Simulation summary

According to PET-OMat-S+D3(BJ) (machine-learned potential), H2GaBr5 (space group P1, no. 1) has a bulk modulus of 7 GPa. According to HSE06+D3(BJ), Zr2SSe2Te (space group Pm, no. 6) (remark: doubtful: the gap is so narrow that the bands may be crossed or inverted) has a computed band gap of 0.04 eV. At the PBEsol level, YAg2In4 (space group P4/mmm) (remark: without LO-TO splitting) shows a highest zone-center phonon of 185 cm⁻¹. At the HSE06 level, A15 V3Pt (under uniaxial strain of +1.5% in the [110] direction, other dimensions fixed) shows a computed band gap of 0.00 eV. In experiments on unstrained V3Pt (A15, Pm-3n), the band gap is 0 eV (a metal, no gap). At the PET-OMAD-S+D3(BJ) (machine-learned potential) level, SrCaNCl (space group R-3m, no. 166) shows an elastic constant C44 of 40.04 GPa, a Poisson's ratio (Hill average) of 0.243, a longitudinal speed of sound in a polycrystal of 5.507 km/s, a transverse speed of sound in a polycrystal of 3.207 km/s and an elastic Debye temperature of 393.4 K. According to PBEsol, Ti2WAl (space group P4/mmm) has an elastic constant C13 of 107.1 GPa, an elastic constant C33 of 218.9 GPa, an elastic constant C44 of 87.72 GPa, a Drude plasma energy (mean over directions) of 4.208 eV, a Drude plasma energy (in the basal plane) of 4.552 eV and a Drude plasma energy (along c) of 3.417 eV. According to rMS-RPBEl, Ba3CaFe2S9 (space group P3m1, no. 156) (remark: not the ground state; doubtful: it includes the strain energy of another functional's geometry) has a formation energy of -0.94 eV per atom. According to PBEsol, Mo4CoSi (space group I422, no. 97) has a resistivity times mean free path, ρλ (in the basal plane) of 14.12 10⁻¹⁶ Ω m², a resistivity times mean free path, ρλ (along c) of 14.32 10⁻¹⁶ Ω m², a Poisson's ratio (Hill average) of 0.318, a longitudinal speed of sound in a polycrystal of 6.727 km/s, a transverse speed of sound in a polycrystal of 3.474 km/s and an elastic Debye temperature of 481.4 K. At the HSE06 level, In4Al3As2Sb5 (space group R3m, no. 160) (+3% uniaxial deformation along [0001]) shows a volume of 31.2 Å³ per atom. At the PBEsol level, Fe3GaZn2 (space group P6/mmm) (remark: not the ground state) shows an elastic constant C33 of 211.4 GPa, an elastic constant C44 of 35.20 GPa, a highest zone-centre vibration of the computed cell of 328.7 cm⁻¹, a largest spin moment on one atom of 1.964 μB and a Poisson's ratio (Hill average) of 0.373. According to AM05, PdCu3 (space group Pmm2, no. 25) has a formation energy of -0.06 eV per atom. At the r²SCAN level, A15 Nb3Ir ((001) biaxial strain, ε = +1%) (remark: without LO-TO splitting) shows a highest zone-center phonon of 302 cm⁻¹.